Simulation summary

DFT-HSE06 run on Y6PtIn2 (P-62m), neutral In vacancy, 27-atom cell finished: average DOS within approximately ±0.4 eV of the Fermi level = 1.050 states/eV per atom
DFT-r2SCAN run on Rh3CoNi12 (P4/mmm, no. 123), Pt replacing Ni (site 2 of 5), 4.17% Pt-doped finished: average DOS within approximately ±0.4 eV of the Fermi level = 1.097 states/eV per atom, spin polarization P close to the Fermi level = -66.67 %, total magnetization of the cell = 28.75 μ_B, maximum spin magnetic moment on a single atom = 2.063 μ_B
DFT-r2SCAN run on In2PAs (P3m1, no. 156), neutral In antisite on the As site, 36-atom supercell finished: average DOS within approximately ±0.4 eV of the Fermi level = 0.292 states/eV per atom
rev-vdW-DF2 run on LaPdSi2 (Cmcm, no. 63) finished: average DOS within approximately ±0.4 eV of the Fermi level = 0.391 states/eV per atom
DFT-r2SCAN run on YHfGe (P4/nmm, no. 129), Zr replacing Hf, 1-in-8 replacement finished: average DOS within approximately ±0.4 eV of the Fermi level = 0.690 states/eV per atom
vdW-DF-cx run on Pt2Cu3 (Pm), neutral Pt-on-Cu antisite (site 1 of 6), 30-atom cell finished: average DOS within approximately ±0.4 eV of the Fermi level = 0.617 states/eV per atom
BEEF-vdW run on TiNi2Al5 (P2/m, no. 10) finished: average DOS within approximately ±0.4 eV of the Fermi level = 0.604 states/eV per atom
DFT-HSE06 run on NbMo5 (C2/m, no. 12) finished: average DOS within approximately ±0.4 eV of the Fermi level = 0.450 states/eV per atom
DFT-PBEsol run on BaZnGa2Al (I-4m2, no. 119) finished: average DOS within approximately ±0.4 eV of the Fermi level = 0.337 states/eV per atom
DFT (LDA) run on Sb4As2TeSe3 (Cm, no. 8) finished: average DOS within approximately ±0.4 eV of the Fermi level = 0.145 states/eV per atom
HSEsol run on Sc4CoPd2Zn (R-3m, no. 166), neutral Sc vacancy (next to 1 Co, 4 Pd, 6 Sc and 3 Zn), 32-atom supercell finished: average DOS within approximately ±0.4 eV of the Fermi level = 0.444 states/eV per atom
r2SCAN+SOC run on CaPd2Zn2 (P4/mbm, no. 127), Pt replacing Pd, 1-in-12 replacement finished: average DOS within approximately ±0.4 eV of the Fermi level = 0.317 states/eV per atom